gas-phase dissociative electron attachment e⁻ + YCp3 → YCp2⁻ + Cp
functional: B2GP-PLYP-D3(BJ)//ωB97X-D3(BJ)
remark: not checked against measurements
thermochemical reaction threshold ΔE(0 K): 3.92 eV

gas-phase dissociative electron attachment e⁻ + Al(vinyl)Cl → AlCl⁻ + C2H3
functional: B2GP-PLYP-D3(BJ)//ωB97X-D3(BJ)
remark: not checked against measurements
thermochemical reaction threshold ΔE(0 K): 1.75 eV

electron-induced dipolar dissociation of gaseous ZrOF₂ into F⁻ and ZrOF⁺
functional: r2SCAN-D4//ωB97X-D3(BJ)
remark: not checked against measurements
thermochemical reaction threshold ΔE(0 K): 10.36 eV

the gas-phase ion-pair formation e⁻ + AlMe2(NEtMe) → AlMe(NEtMe)⁺ + CH3⁻ + e⁻
functional: B2GP-PLYP-D3(BJ)//ωB97X-D3(BJ)
remark: not checked against measurements
thermochemical reaction threshold ΔE(0 K): 9.43 eV

the gas-phase dissociative ionization e⁻ + GeH3Cl → GeH2Cl⁺ + H + 2 e⁻
functional: ωB97M-V//ωB97X-D3(BJ)
remark: not checked against measurements
thermochemical reaction threshold ΔE(0 K): 11.42 eV

gas-phase dissociative ionization e⁻ + InCl2(dmp) → InCl(dmp) + Cl⁺ + 2 e⁻, dmp: 3-dimethylaminopropyl
functional: PBE0-D3(BJ)//ωB97X-D3(BJ)
remark: not checked against measurements
thermochemical reaction threshold ΔE(0 K): 17.13 eV

gas-phase reaction e + CuCl(PH₃) → Cu(PH₃) + Cl⁺ + 2e
functional: B2GP-PLYP-D3(BJ)//ωB97X-D3(BJ)
remark: not checked against measurements
thermochemical reaction threshold ΔE(0 K): 17.91 eV

gas-phase dissociative electron attachment e⁻ + GaMe2(StBu) → GaMe2 + StBu⁻
functional: PBE0-D3(BJ)//ωB97X-D3(BJ)
remark: not checked against measurements
thermochemical reaction threshold ΔE(0 K): 1.63 eV

gas-phase dissociative ionization e⁻ + Al(SiMe3)Cl → AlCl + SiMe3⁺ + 2 e⁻
functional: ωB97M-V//ωB97X-D3(BJ)
remark: not checked against measurements
thermochemical reaction threshold ΔE(0 K): 7.00 eV

electron-impact ion-pair formation from gas-phase (SiH₃)₂O yielding SiH₃⁻ and rearranged SiH₃O⁺
functional: CCSD(T)//ωB97X-D3(BJ)
remark: not checked against measurements
thermochemical reaction threshold ΔE(0 K): 10.31 eV

gas-phase ion-pair formation e⁻ + Co(EtCp) → Co⁺ + EtCp⁻ + e⁻
functional: ωB97M-V//ωB97X-D3(BJ)
remark: not checked against measurements; unsure, as CCSD(T) disagrees
thermochemical reaction threshold ΔE(0 K): 8.53 eV

gas-phase DEA reaction CF₃CO + e⁻ → CF₃C⁻ + O, parent molecule: trifluoroacetyl radical
functional: r2SCAN-D4//ωB97X-D3(BJ)
remark: not checked against measurements
thermochemical reaction threshold ΔE(0 K): 5.47 eV

gas-phase ion-pair formation e⁻ + nBuSH → CH3CH2CH2CHSH⁺ + H⁻ + e⁻, parent molecule: 1-butanethiol
functional: PBE0-D3(BJ)//ωB97X-D3(BJ)
remark: not checked against measurements
thermochemical reaction threshold ΔE(0 K): 9.96 eV

gas-phase dissociative ionization e⁻ + PhEt → CH2Ph⁺ + CH3 + 2 e⁻, parent molecule: ethylbenzene
functional: ωB97M-V//ωB97X-D3(BJ)
thermochemical reaction threshold ΔE(0 K): 10.49 eV

gas-phase ion-pair formation e⁻ + Hthd → (CH3)3CC(O)CHC(OH)C(CH2)(CH3)2⁺ (rearranged) + H⁻ + e⁻, parent molecule: 2,2,6,6-tetramethyl-3,5-heptanedione (enol)
functional: PBE0-D3(BJ)//ωB97X-D3(BJ)
remark: not checked against measurements
thermochemical reaction threshold ΔE(0 K): 8.77 eV

electron-induced dipolar dissociation of gaseous PtO₂ into O⁻ and PtO⁺
functional: CCSD(T)//ωB97X-D3(BJ)
remark: not checked against measurements; some of this molecule's thresholds have a large triples correction
thermochemical reaction threshold ΔE(0 K): 13.73 eV

gas-phase electron-impact dissociative ionization e + GeCl₃(NC₄H₈) → GeCl₂(NC₄H₈)⁺ + Cl + 2e, ligand: pyrrolidino
functional: ωB97M-V//ωB97X-D3(BJ)
remark: not checked against measurements
thermochemical reaction threshold ΔE(0 K): 11.01 eV

the gas-phase ion-pair formation e⁻ + SbCl2(SMe) → SbCl(SMe)⁺ + Cl⁻ + e⁻
functional: ωB97M-V//ωB97X-D3(BJ)
remark: not checked against measurements
thermochemical reaction threshold ΔE(0 K): 7.29 eV

gas-phase ion-pair formation e⁻ + C2F5CH=CH2 → CH2CHCF2⁺ + CF3⁻ + e⁻, parent molecule: 3,3,4,4,4-pentafluoro-1-butene
functional: ωB97M-V//ωB97X-D3(BJ)
remark: not checked against measurements
thermochemical reaction threshold ΔE(0 K): 9.41 eV

the gas-phase dissociative ionization e⁻ + Mo(CO)3(NH3) → Mo(CO)3⁺ + NH3 + 2 e⁻
functional: r2SCAN-D4//ωB97X-D3(BJ)
remark: not checked against measurements
thermochemical reaction threshold ΔE(0 K): 9.49 eV

the gas-phase dissociative ionization e⁻ + Sn(SH)4 → Sn(SH)3⁺ + SH + 2 e⁻
functional: r2SCAN-D4//ωB97X-D3(BJ)
remark: not checked against measurements
thermochemical reaction threshold ΔE(0 K): 10.02 eV

gas-phase dissociative electron attachment e⁻ + Mo(NtBu)F2 → Mo(NtBu)F + F⁻
functional: B2GP-PLYP-D3(BJ)//ωB97X-D3(BJ)
remark: not checked against measurements
thermochemical reaction threshold ΔE(0 K): 1.96 eV

gas-phase ion-pair formation e⁻ + F2 → F⁺ + F⁻ + e⁻, parent molecule: fluorine
functional: r2SCAN-D4//ωB97X-D3(BJ)
remark: not checked against measurements
thermochemical reaction threshold ΔE(0 K): 15.83 eV

the gas-phase ion-pair formation e⁻ + VO(OH)3 → VO(OH)2⁺ + OH⁻ + e⁻
functional: ωB97M-V//ωB97X-D3(BJ)
remark: not checked against measurements
thermochemical reaction threshold ΔE(0 K): 11.11 eV